First-principles data

We ran DFT-r2SCAN on Sn substituting for Ga (8-fold site) in Ti4VGa3 (space group I4/mmm) (1 in 12) and found that its substitution energy is 0.52 eV.